{"formula": "a-SiO2 slab with 4.1 surface OH per nm²", "case": "1,2-ethanedithiol adsorbed, lateral cell area: 1.45 nm²", "xc": "transition-state theory on optB88-vdW//r2SCAN+rVV10", "remark": "not checked against measurements; one patch of a glass that a learned potential made; the slab has a lower form", "Arrhenius activation energy of molecular desorption at 250 °C [eV]": 0.97, "common logarithm of k_des in s⁻¹ for the molecularly adsorbed species leaving intact at 150 °C": 5.0, "common logarithm of k_des in s⁻¹ for the molecularly adsorbed species leaving intact at 250 °C": 7.2, "common logarithm of k_des in s⁻¹ for the molecularly adsorbed species leaving intact at 350 °C": 8.7, "common logarithm of k_des in s⁻¹ for the molecularly adsorbed species leaving intact at 450 °C": 9.7}